Calculated properties

TASK gives interstitial O near the SiO₂/4H-SiC interfaces on both polar faces (0.6 Å into the amorphous SiO2 from interface 2, the C face, (000-1), of 4H-SiC against SiO2, bonded to 1 C + 2 Si at charge +2, bonded to 2 Si at charge -2) (remark: one site in one model; one charge is only metastable; its depth differs with its charge; the same calculation in HSE06 missed its lab check) a thermodynamic transition level ε(+2/0) relative to the 4H-SiC valence band maximum of -0.53 eV.